Simulation summary

* CrSiTe<sub>3</sub> (space group R-3), freestanding sheet, 1-layer slab: r2SCAN+rVV10 magnetization M 0.6 μ_B/atom
* L12 Fe<sub>3</sub>Pd(111) surface, d<sub>slab</sub> = 8.6 Å: r²SCAN magnetization M 2.3 μ_B/atom
* CrFeRh<sub>2</sub> (space group Pmmm): PBEsol (remark: doubtful) magnetization M 0.5 μ_B/atom
* VSnSSe<sub>3</sub> (space group Cm): PBE+D3(BJ) magnetization M 0.1 μ_B/atom
* bcc Fe(001) surface, d<sub>slab</sub> = 11.3 Å: r²SCAN magnetization M 2.8 μ_B/atom
* face-centered cubic Co: PBEsol magnetization M 1.6 μ_B/atom [experiment: saturation moment per atom = 1.7 μB (fcc, bulk phase value)]
* hexagonal perovskite RbNiCl<sub>3</sub>: PBEsol magnetization M 0.4 μ_B/atom
* NiFe(10-10) surface (space group R-3m), d<sub>slab</sub> = 5.1 Å: PBE magnetization M 1.8 μ_B/atom